Simulation summary

methylated amorphous SiO2 (a model of SiOCH), with 2.8 Si-CH3 and 1.4 OH per nm², reaction O-H* + Si(NCO)4 → O-Si(NCO)3* + HNCO at a full inhibitor layer of (dimethylamino)trimethylsilane (bound by SiMe3(NMe2) + H* → SiC3H9* + C2H7N; 0.7 per nm²), 1.45 nm² cell, gas at 10 Pa by transition-state theory on r2SCAN+rVV10 (remark: not checked against measurements; one patch of a glass that a learned potential made; the slab may have a lower form; with estimated vibrations) -> common logarithm of k_des in s⁻¹ for the volatile product at 250 °C 12.5, decadic logarithm of the reaction probability per incident molecule at 250 °C -16.8